Calculated properties

We ran RPBE on silver substituting for silicon in orthorhombic nickel monosilicide [Pnma] (remark: not checked against measurements) and found that its ΔEf relative to the most stable Ag site (Ni-rich limit set by E_f = 0 for a native defect) is 0.00 eV, its ΔEf relative to the most stable Ag site (Si-rich limit set by E_f = 0 for a native defect) is 1.90 eV and its defect formation energy relative to the lowest-energy Ag site, with chemical potentials halfway between their extremes is 0.03 eV.